Computed values

1. GeSe2 (Fdd2), Sb substituting for Ge (site 1 of 2), 8.33% Sb: PBE0 theoretical gap between the highest occupied and lowest unoccupied levels 1.710 eV, total magnetic moment per cell 1 Bohr magnetons, highest spin moment of any atom 0.231 Bohr magnetons
2. rhombohedral In3Sc4N7 (R-3m), scandium-site titanium (Ti_Sc) (site 2 of 2), with 25% titanium: WC theoretical gap between the highest occupied and lowest unoccupied levels 0.000 eV
3. monoclinic ordered Si0.5Ge2.5N4 (Pm), neutral vacant germanium site (Va_Ge) (site 4 of 5), 42-atom supercell: HSE06 theoretical gap between the highest occupied and lowest unoccupied levels 1.560 eV, total magnetic moment per cell 4 Bohr magnetons, highest spin moment of any atom 0.629 Bohr magnetons
4. Cu3In2AlO6 (P-3m1), neutral Cu-on-Al antisite, 48-atom cell: PBEsol (remark: doubtful: the moment doesn't fit the electron count, so bands are partly filled on this k-mesh) theoretical gap between the highest occupied and lowest unoccupied levels 0.000 eV
5. Mg3CdZn2O6 (P3m1), Ni substituting for Zn (site 1 of 2), 1 in 6: HSE06 theoretical gap between the highest occupied and lowest unoccupied levels 0.402 eV, total magnetic moment per cell 2 Bohr magnetons, highest spin moment of any atom 1.704 Bohr magnetons
6. fcc Sr, lanthanum substitutional (La_Sr), with 12.5% lanthanum: revPBE theoretical gap between the highest occupied and lowest unoccupied levels 0.000 eV
7. monoclinic TiZrPb2O6 (Pm), neutral vacant oxygen site (Va_O) (next to 2 Ti), 30-atom supercell: r2SCANh theoretical gap between the highest occupied and lowest unoccupied levels 1.661 eV
8. chalcopyrite InCuS2, copper-site silver (Ag_Cu), 1 out of 8: PBEsol+D3 theoretical gap between the highest occupied and lowest unoccupied levels 0.109 eV
9. CsCd4As3 (P4/mmm), Ba substituting for Cs, 1 in 4: LDA theoretical gap between the highest occupied and lowest unoccupied levels 0.000 eV
10. InScZnO4 (R3m), neutral Zn vacancy, 28-atom cell: HSE06 theoretical gap between the highest occupied and lowest unoccupied levels 1.714 eV, highest spin moment of any atom 0.557 Bohr magnetons
11. monoclinic NaH3SO5 (Cc), oxygen-site nitrogen (N_O) (site 5 of 5), with 5% nitrogen: PBE0@PBE theoretical gap between the highest occupied and lowest unoccupied levels 5.342 eV, total magnetic moment per cell 1 Bohr magnetons, highest spin moment of any atom 0.330 Bohr magnetons
12. C, boron substitutional (B_C) in a sheet, 1 out of 32: PBE (remark: doubtful: the moment doesn't fit the electron count, so bands are partly filled on this k-mesh) theoretical gap between the highest occupied and lowest unoccupied levels 0.000 eV
13. trigonal ordered Sn0.0625Ge0.9375 (P3m1), germanium-site arsenic (As_Ge) (site 5 of 15), 1 out of 45: r²SCAN theoretical gap between the highest occupied and lowest unoccupied levels 0.000 eV
14. tetragonal Zr3GeO8 (I-42m), neutral antisite germanium on the zirconium sublattice (Ge_Zr) (8-fold site), 24-atom supercell: PBEsol theoretical gap between the highest occupied and lowest unoccupied levels 1.698 eV
15. tetragonal ordered CdSe0.5Te0.5 (P-4m2), selenium-site antimony (Sb_Se), with 25% antimony: PBE theoretical gap between the highest occupied and lowest unoccupied levels 0.000 eV
16. trigonal Mo4S6SeTe (P3m1), sulfur-site phosphorus (P_S) (site 5 of 6), 1 out of 18: PBE+D3(BJ) theoretical gap between the highest occupied and lowest unoccupied levels 0.000 eV
17. In2Ga8As5Sb5 (P1), neutral As vacancy (site 5 of 5), 40-atom cell: WC theoretical gap between the highest occupied and lowest unoccupied levels 0.000 eV
18. trigonal BiTe (P-3m1): LDA theoretical gap between the highest occupied and lowest unoccupied levels 0.058 eV
19. Ge3Si (R3m), neutral Ge interstitial, 28-atom cell: HSE06 theoretical gap between the highest occupied and lowest unoccupied levels 0.221 eV
20. InGaAs2 (P3m1), neutral As-on-In antisite, 36-atom cell: PBE+D3 theoretical gap between the highest occupied and lowest unoccupied levels 0.000 eV
21. monoclinic ordered Sn0.1Si0.9 (Cm), neutral vacant silicon site (Va_Si) (site 8 of 9), 30-atom supercell: HSE06 (remark: doubtful: the moment doesn't fit the electron count, so bands are partly filled on this k-mesh) theoretical gap between the highest occupied and lowest unoccupied levels 0.000 eV, total magnetic moment per cell 0.752 Bohr magnetons, highest spin moment of any atom 0.193 Bohr magnetons
22. Ge3Si7 (P1), neutral Si vacancy (site 1 of 7), 30-atom cell: PBE theoretical gap between the highest occupied and lowest unoccupied levels 0.000 eV
23. rhombohedral AlBi2ScO6 (R3), neutral vacant oxygen site (Va_O) (next to 1 Al), 30-atom supercell: PBE theoretical gap between the highest occupied and lowest unoccupied levels 1.087 eV
24. rhombohedral Cd4KP3 (R-3m), neutral vacant phosphorus site (Va_P) (4-fold site), 32-atom simulation cell, -3% equibiaxial strain parallel to (0001): PBEsol theoretical gap between the highest occupied and lowest unoccupied levels 0.000 eV
25. orthorhombic ordered Ga0.8Al0.2As (Imm2), neutral vacant arsenic site (Va_As) (next to 2 Al and 2 Ga), 30-atom supercell: PBE theoretical gap between the highest occupied and lowest unoccupied levels 0.000 eV
26. tetragonal InTe (I4/mcm), biaxially strained by +1% in the (001) plane: PBE theoretical gap between the highest occupied and lowest unoccupied levels 0.000 eV
27. tetragonal ordered W0.5Mo0.5O3 (P4/nmm), oxygen-site nitrogen (N_O) (next to 1 Mo), 1 out of 24: PBEsol (remark: doubtful: the moment doesn't fit the electron count, so bands are partly filled on this k-mesh) theoretical gap between the highest occupied and lowest unoccupied levels 0.000 eV
28. rock salt SnTe: PBE (remark: doubtful: the k-points may have missed a band edge, or a crossing of bands) theoretical gap between the highest occupied and lowest unoccupied levels 0.121 eV
29. trigonal ordered Ge0.625Si0.375 (P3m1), germanium-site arsenic (As_Ge) (site 2 of 5), 1 out of 20: rSCAN theoretical gap between the highest occupied and lowest unoccupied levels 0.000 eV
30. chalcopyrite CuInSe2 (I-42d), Ti substituting for In, 1 in 8: PBEsol theoretical gap between the highest occupied and lowest unoccupied levels 0.000 eV
31. PbSi3Ge4 (Pm): PBE theoretical gap between the highest occupied and lowest unoccupied levels 0.000 eV
32. InAs (I-4m2), Cd substituting for In, under -3% of biaxial strain in the (001) plane, 6.25% Cd: PBEsol theoretical gap between the highest occupied and lowest unoccupied levels 0.000 eV